Simulation summary

monoclinic Pt<sub>3</sub>Co [C2/m, #12], 90° magnetic spiral by DFT-PBEsol → average distance from each atom to its closest neighbor 2.613 Å
tetragonal Ag<sub>3</sub>TiHf [P4mm, #99], lattice fixed to that of HfTiCu<sub>3</sub> by DFT-PBEsol → average distance from each atom to its closest neighbor 2.636 Å, average distance from the Ag site to its first coordination shell 2.700 Å
orthorhombic Pb<sub>2</sub>SiO<sub>4</sub> (lead orthosilicate) [Pmc2<sub>1</sub>, #26], lattice fixed to that of Pb<sub>2</sub>GeO<sub>4</sub> by DFT (r2SCAN) → average distance from each atom to its closest neighbor 1.824 Å, Si-site bond length averaged over the 3 nearest neighbours 1.578 Å
monoclinic Ge<sub>2</sub>ZrTiO<sub>6</sub> [Pm, #6], lattice fixed to that of Ge<sub>2</sub>HfZrO<sub>6</sub> by hybrid DFT (HSE06) → average distance from each atom to its closest neighbor 1.928 Å, Ti-site bond length averaged over the 6 nearest neighbours 2.063 Å